compound	space group	case	method	remark	surface energy per unit area [J m⁻²]
AgCu6(11-20) slab	#148	film thickness 3.4 Å	r2SCAN+SOC	doubtful: it includes the strain energy of another functional's geometry	1.6
V7Mo2(100) slab	#12	film thickness 13.5 Å	r2SCAN+D3(BJ)-ATM	doubtful: it includes the strain energy of another functional's geometry	3.3
FeCo3Ga2(110) slab	#123	film thickness 4.0 Å	DFT-HSE06	doubtful: it includes the strain energy of another functional's geometry	1.4
Pb2SO4F2(001) slab	#15	film thickness 8.2 Å	MACE-MPA-0 (machine-learned potential)	-	0.2
CaPtGe	P-62m	(10-10) surface, 6.1 Å film	PET-OMat-S (machine-learned potential)	-	0.8
Rb2RuCl4Br2(100) slab	#139	film thickness 10.7 Å	DFT-r2SCAN	doubtful: the reference from which the result counts may be unsound	0.1
AuAg4(101) slab	#139	film thickness 8.5 Å	EAM (force field)	-	1.1
NdZnAsO(101) slab	#129	film thickness 3.6 Å	PBEsol+SOC	-	0.7
HfRuSi(010) slab	#62	film thickness 8.1 Å	r2SCAN+SOC	-	2.7
Y5Sn3	I4/mcm	(101) surface, 10.8 Å film	DFT-HSE06	doubtful: it includes the strain energy of another functional's geometry	1.0
YScAsTe(11-20) slab	#160	film thickness 4.0 Å	DFT-r2SCAN	-	0.9
Ca2MgAsSb	Cmc21	(100) surface, 6.6 Å film	MS0	doubtful: it includes the strain energy of another functional's geometry	0.9
Au2Sn2Sb(010) slab	#36	film thickness 18.8 Å	PET-OMAD-S (machine-learned potential)	-	0.5
CsCl-type CaHg(110) slab	#221	film thickness 13.1 Å	DFT-PBEsol	-	0.7
gallium monoxide(100) slab	#71	film thickness 9.8 Å	DFT-HSE06	-	1.0
Ni3AgAl4	R3m	(11-20) surface, 6.8 Å film	DFT-r2SCAN	doubtful	1.3